gaseous IrOF4⁺, singlet, cation of: tetrafluorooxoiridium by B2GP-PLYP-D3(BJ)//ωB97X-D3(BJ) → electronic energy of the triplet relative to the singlet 1.03 eV